DFT results

Calculations on MeOH adsorbed on bare monoclinic ZrO2(-111) (molecular adsorption, coverage 0.75 nm⁻²) with r2SCAN+rVV10 yield an E_def,surf of 0.40 eV, an adsorbate strain energy (distortion/interaction analysis) of 0.15 eV, an interaction energy of the strained adsorbate and surface in the distortion/interaction analysis of -1.99 eV, a non-local dispersion part of the adsorption energy of -0.23 eV, a zero-point energy change upon adsorption (ΔZPE) of 0.05 eV and a harmonic wavenumber of the highest-frequency adsorbate mode of 3137 cm^-1. Calculations on Hf(NMe2)4 adsorbed on bare NiSi(010), in the setting Pnma, whose b is the shortest axis (molecular adsorption, coverage 0.44 nm⁻²) with r2SCAN+rVV10 (remark: partly dissociated, with a bond stretched by over 18%; the thin slab distorts; the surface is metastable, as it has a lower form) yield an E_def,surf of 0.25 eV, an adsorbate strain energy (distortion/interaction analysis) of 3.46 eV, an interaction energy of the strained adsorbate and surface in the distortion/interaction analysis of -7.44 eV and a non-local dispersion part of the adsorption energy of -1.16 eV.